gaseous AsH2 (name: arsenic dihydride) was studied in ωB97M-V//ωB97X-D3(BJ), where its arsenic 4p content of the orbital containing the added electron in the relaxed negative ion equals 98 % and its root-mean-square radius of the excess electron's orbital at the optimized anion geometry equals 1.8 Å. Within ωB97M-V//ωB97X-D3(BJ), gaseous AsFCl (name: chlorofluoroarsenic) is found to have an arsenic 4p content of the orbital containing the added electron in the relaxed negative ion of 87 %, a chlorine 3p content of the orbital containing the added electron in the relaxed negative ion of 6 %, a fluorine 2p content of the orbital containing the added electron in the relaxed negative ion of 5 % and a root-mean-square radius of the excess electron's orbital at the optimized anion geometry of 1.8 Å. Within ωB97M-V//ωB97X-D3(BJ), gaseous As(SiMe3)Cl2 (name: dichloro(trimethylsilyl)arsine) is found to have an arsenic 4p content of the orbital containing the added electron in the relaxed negative ion of 74 %, a chlorine 3p content of the orbital containing the added electron in the relaxed negative ion of 20 % and a root-mean-square radius of the excess electron's orbital at the optimized anion geometry of 1.9 Å. Within ωB97M-V//ωB97X-D3(BJ), gaseous AsH(OH) (name: hydrido(hydroxo)arsenic) is found to have an arsenic 4p content of the orbital containing the added electron in the relaxed negative ion of 95 % and a root-mean-square radius of the excess electron's orbital at the optimized anion geometry of 1.8 Å. Within ωB97M-V//ωB97X-D3(BJ), gaseous AsCl3 (name: arsenic trichloride) is found to have an arsenic 4p content of the orbital containing the added electron in the relaxed negative ion of 71 %, a chlorine 3p content of the orbital containing the added electron in the relaxed negative ion of 27 % and a root-mean-square radius of the excess electron's orbital at the optimized anion geometry of 1.9 Å. gaseous AsBr3 (name: arsenic tribromide) was studied in ωB97M-V//ωB97X-D3(BJ), where its arsenic 4p content of the orbital containing the added electron in the relaxed negative ion equals 68 %, its bromine 4p content of the orbital containing the added electron in the relaxed negative ion equals 30 % and its root-mean-square radius of the excess electron's orbital at the optimized anion geometry equals 2.0 Å. gaseous AsCl2(NHMe) (name: dichloro(methylamino)arsine) was studied in ωB97M-V//ωB97X-D3(BJ), where its arsenic 4p content of the orbital containing the added electron in the relaxed negative ion equals 71 %, its nitrogen 2p content of the orbital containing the added electron in the relaxed negative ion equals 14 %, its chlorine 3p content of the orbital containing the added electron in the relaxed negative ion equals 11 % and its root-mean-square radius of the excess electron's orbital at the optimized anion geometry equals 1.8 Å. Within ωB97M-V//ωB97X-D3(BJ), gaseous AsH2(OSiMe3) (name: (trimethylsiloxy)arsine) is found to have an arsenic 4p content of the orbital containing the added electron in the relaxed negative ion of 72 %, an oxygen 2p content of the orbital containing the added electron in the relaxed negative ion of 19 %, a weight of the relaxed anion's excess-electron orbital outside the span of the occupied free-atom shells of 4 % and a root-mean-square radius of the excess electron's orbital at the optimized anion geometry of 2.1 Å.